DFT results

## Co₅Al₄Ge [P4/mmm], spins ferromagnetic
r²SCAN results
magnetic moment: 0.17 μB/atom

## ZnIrF₆ [R-3]
vdW-DF-C09 results
magnetic moment: 0.12 μB/atom

## FeAl2B2 [P4/mbm]
PBEsol+SOC results
magnetic moment: 0.03 μB/atom

## CsNpAgS₃ [Cmcm], +3.6% biaxial strain in the (001) plane, other dimensions held
HSE results
magnetic moment: 0.50 μB/atom

## Hf₃FeRh₂ [P4/mmm]
GGA-PBEsol results
magnetic moment: 0.04 μB/atom

## MnBiAsO5 [P-1]
DFT-LDA results
magnetic moment: 0.00 μB/atom

## CoPtPd₂ [Pmmm]
r²SCAN results
magnetic moment: 0.77 μB/atom

## MgCo₃V₄O₁₂ [Im-3]
BEEF-vdW results
magnetic moment: 0.42 μB/atom

## Hf₂VS₂Se₄ [Cm], +1% biaxial strain in the (001) plane
r²SCAN+D3(BJ) results
magnetic moment: 0.12 μB/atom

## FeNi₂B [Pnma], +0.5% biaxial strain in the (001) plane
TM results
magnetic moment: 0.72 μB/atom

## MnRhP [P-62m]
optB88-vdW results
magnetic moment: 1.03 μB/atom
measured: saturation moment per atom = 1 μB (Fe2P type)

## Y₈Fe [P-62m]
r²SCAN results
magnetic moment: 0.16 μB/atom